With r2SCAN on r2SCAN+rVV10 cells, we obtain for amorphous Si2N2O (a-Si2N2O) (remark: a learned potential made the glass) a static dielectric constant of 6.30 and an electronic dielectric constant of 3.30.